1. orthorhombic MgZnPtO₄ (Imma, no. 74), (001) slab, outermost layer Pt₂O₄, subsurface Zn, from the bulk band edges: r²SCAN E_vac − E_CBM 4.59 eV
2. 2H-WS₂ (P6₃/mmc, no. 194), antisite tungsten on the sulfur sublattice: HSE PL band width W(300 K) for electron capture by the +1 state 0.16 eV
3. BAs, Cl migration by the interstitial mechanism, zinc-blende, charge -1: r²SCAN (remark: this method missed its lab check) E_mig for diffusion in three dimensions 1.59 eV
4. rhombohedral ZnAl₁₀O₁₆ (R3m, no. 160), oxygen-site chlorine, 9b position, fractional coordinates 0.17, 0.83, 0.76, optimal growth conditions for forming the defect: r2SCAN with HSE06 band edges (remark: further charges may be stable) defect formation energy with E_F halfway between the VBM and CBM 2.30 eV
5. tetragonal BaPtSn₃ (I4mm, no. 107), (112) slab, outermost layer Sn, subsurface BaSn₂: r²SCAN E_vac − E_F 3.73 eV
6. bixbyite In₂O₃ (Ia-3, no. 206), indium vacancy paired with an oxygen vacancy: r²SCAN (remark: the host may rearrange around v_In–v_O(+2)) ε(+2/-1) − E_v 0.70 eV
7. monoclinic Cu₂ZnSiTe₃S (Cm, no. 8), sulfur-site fluorine: r2SCAN with HSE06 band edges ε(+1/-1) − E_v 0.83 eV, E_c − ε(+1/-1) 0.27 eV
8. NiAs-type IrSn, interstitial iridium (Irᵢ) diffusion, path: the easiest that leads in all three directions: r2SCAN on a learned potential's paths energy barrier for 3D migration 2.47 eV
9. RuAsTe (P21/c), (100) surface, ending in Te over Ru: r²SCAN onset of empty surface states below the bulk CB edge 0.72 eV, direction-averaged surface stress (tensile positive) 1.3 N/m
10. cubic perovskite SrGeO₃, (100) slab, outermost layer SrO, subsurface GeO₂, from the bulk band edges: r²SCAN IP 3.52 eV
11. 4H-SiC, silicon-site gallium paired with silicon-site magnesium: r²SCAN binding energy E_b ((Ga_Si–Mg_Si)[0] from Ga_Si[-1] + Mg_Si[+1], energy cost of separating the pair) 0.40 eV, binding energy E_b ((Ga_Si–Mg_Si)[-1] from Ga_Si[-1] + Mg_Si[0], energy cost of separating the pair) 0.05 eV, binding energy E_b ((Ga_Si–Mg_Si)[-2] from Ga_Si[-1] + Mg_Si[-1], energy cost of separating the pair) -0.33 eV, binding energy E_b ((Ga_Si–Mg_Si)[-3] from Ga_Si[-1] + Mg_Si[-2], energy cost of separating the pair) -1.00 eV
12. 2H-WSe2 (P63/mmc), Cl on Se's site next to N on Se's site: HSE binding energy E_b ((Cl_Se–N_Se)[0] from Cl_Se[+1] + N_Se[-1], energy cost of separating the pair) 0.74 eV
13. ε-Ag₃Sn (Pmmn, no. 59), isolated Mg solute atom: r²SCAN (remark: it replaces Sn; with a chemical potential of 0.0 eV for the replaced atom) dissolution energy from the elemental solute -0.50 eV
14. orthorhombic Ru₅Si₃ (Pbam, no. 55), isolated Se solute atom: r²SCAN (remark: it replaces Si) E_sol at the solubility limit 1.19 eV, relaxation volume ΔV_rel 4.0 Å³ per solute atom
15. CuAu-type InGaP₂, gallium-site silicon, in the growth limit that most favours this defect: r2SCAN with HSE06 band edges defect formation energy of the +1 charge state for E_F at the valence band edge -0.70 eV, defect formation energy of the 0 charge state for E_F at the valence band edge 1.04 eV
16. wurtzite AlN, nitrogen-site carbon paired with nitrogen-site sulfur: PBE0 (remark: at or just beyond a band edge in HSE06) ε(0/-1) − E_v 6.08 eV, E_c − ε(0/-1) 0.24 eV